Calculated properties

## Y4Pb3Si5 [C2]
rev-vdW-DF2 results
computed bandgap: 0.00 eV

## Mg2Cd2Se3Te [C2]
HSE06 hybrid DFT results
computed bandgap: 2.36 eV

## osmium trioxide (OsO$_3$) [P6/mmm]
HSE06 hybrid DFT results
computed bandgap: 0.00 eV

## strontium pyrotantalate (Sr$_2$Ta$_2$O$_7$) [Cmc2$_1$], +1.5% uniaxial deformation along [010], cell otherwise fixed
DFT (PBEsol) results
computed bandgap: 2.85 eV
measured: unstrained Sr2Ta2O7 (Cmcm): band gap 4.5 eV

## HgZn$_3$Mg$_6$S$_2$Te$_8$ [Cm], under biaxial strain of -2% in the (100) plane
HSE06 hybrid DFT results
computed bandgap: 1.29 eV

## GaRhLi$_2$ [F-43m], under biaxial strain of -2.4% in the (001) plane
rev-vdW-DF2 results
computed bandgap: 0.00 eV

## SnIn$_7$Au$_4$Rh$_2$ [Pm]
DFT (PBEsol) results
computed bandgap: 0.00 eV

## FeIr2Al4 [I4/mmm], on the lattice of FeCo2Al4
r2SCAN meta-GGA results
computed bandgap: 0.00 eV